Calculated properties

compound  symmetry  system  functional  CBM depth below vacuum [eV]
EuSnF7  P2_1, monoclinic  (100)-oriented surface, film 11.8 angstroms in thickness  PBEsol  8.40
SrPb2F6  Immm, orthorhombic  (001)-oriented surface, film 18.6 angstroms in thickness  r2SCAN  1.85
MgAg2GeSe4  I-4, tetragonal  (100)-oriented surface, film 14.8 angstroms in thickness  r2SCAN  5.01
CuSbTe  Pnma, orthorhombic  (110)-oriented surface, film 8.2 angstroms in thickness  SCAN+rVV10  4.35
RbTiSe2  -  slab model of the (001) surface, approximately 8 Å thick, indexed in the ordered unit cell, with S on the outermost Se sites  PBEsol  3.49
Ba4SbBr5  C2/m, monoclinic  (010)-oriented surface, film 7.4 angstroms in thickness  PBEsol  2.31
Mg2ZnS2Se  Cmc2_1, orthorhombic  (110)-oriented surface, film 6.0 angstroms in thickness  vdW-DF-cx  3.09
ordered Cd0.5Zn0.5S  Pmc2_1, orthorhombic  (010)-oriented surface, film 6.9 angstroms in thickness  HISS  3.38